According to HSE06, WSnO4 (Pnna) (+1.5% biaxial strain in the (001) plane) has a longest Sn–neighbour distance in the first coordination sphere of 2.398 Å and a relative change in the (001) interplanar spacing of -1.063 %.